First-principles data

## the insertion of BCl into H3C-SiH3
MP2 (Psi4) results
energy of the insertion transition state relative to the free reactants: 87.23 kJ mol⁻¹
net energy change from reactants to products: -259.09 kJ mol⁻¹
singlet–triplet splitting of the attacking species: 217.95 kJ mol⁻¹

## formation of ClH2Si–InH–Cl by insertion of InH into ClH2Si–Cl
CCSD(T) (Psi4, basis: jun-cc-pV(T+d)Z) results
energy of the insertion transition state relative to the free reactants: 67.37 kJ mol⁻¹
net energy change from reactants to products: -44.31 kJ mol⁻¹

## the insertion of AlBr into H3C-SiH3
HSE06 (PySCF) results
energy of the insertion transition state relative to the free reactants: 166.65 kJ mol⁻¹
net energy change from reactants to products: -73.53 kJ mol⁻¹
singlet–triplet splitting of the attacking species: 258.29 kJ mol⁻¹